- VRu2Zn (P4/mmm, tetragonal), -0.5% uniaxial strain along [110]: PET-MAD-S 1.6 (machine-learned potential) atomic volume 13.3 Å³ per atom